Calculated properties

tetragonal WFeIr₆ (#123), Pt atom occupying an Ir lattice site (site 2 of 2), 1 out of 24 by DFT (PBEsol) => density of states within about 0.4 eV of the Fermi level 0.699 states/eV per atom, net spin moment of the cell 0.000 μB, largest spin moment on one atom 2.973 μB
orthorhombic Ba₃Mn₂S₆ (#69), Cs atom occupying a Ba lattice site (8-fold site), 1 out of 9 by r2SCAN meta-GGA => density of states within about 0.4 eV of the Fermi level 0.361 states/eV per atom, spin polarisation near the Fermi level 69.24 %, net spin moment of the cell 24.11 μB, largest spin moment on one atom 3.825 μB
B2 TiRu (#221), Sr atom occupying a Ti lattice site, 1 out of 16 by r2SCAN meta-GGA => density of states within about 0.4 eV of the Fermi level 0.288 states/eV per atom
SnGe7 (Imm2) by HSE06 hybrid DFT => density of states within about 0.4 eV of the Fermi level 0.031 states/eV per atom